Simulation summary

4H-SiC(0001), with one H on each top Si atom, recoil ejection of SiH from the surface, kick 50° from the outward normal at a random open azimuth to the group SiH as a whole, which has 3 Si-C bonds to the surface and whose Si lies 1.49 Å below the highest atom, 0.98 nm² cell at 0 K | PBEsol on r2SCAN geometries (remark: not checked against measurements) | frozen-atom removal energy (to take neutral SiH far away with every atom frozen): 10.71 eV
reaction Pt(CH3)2(CO)2* → Pt(CH2)(CH3)(CO)2* + H* on Si-terminated PtSi(011) (axes b < a < c) precovered with 2.5 H per nm², 1.58 nm² cell | harmonic transition-state theory on r2SCAN+rVV10//rev-vdW-DF2 (remark: the same calculation in rev-vdW-DF2 missed its lab check on clean surfaces' barriers; may be too fast, as any rise to the separated fragments isn't counted) | log10 of the reaction probability per collision from the gas (300 °C, if the layer doesn't block it): -2.0